Crystal  Case  Functional  Remark  E_bind to an adjacent Ni vacancy (> 0 for attraction) [eV]  Energy barrier for hopping into an adjacent Ni vacancy [eV]
Ge substituting for Ni in amorphous Ni55W45  averaged over sites  PBEsol on r²SCAN geometries  not checked against measurements; a learned potential made the glass; only 2 sites gave a value; sites were chosen for an easy hop of the host's atom  0.11  0.92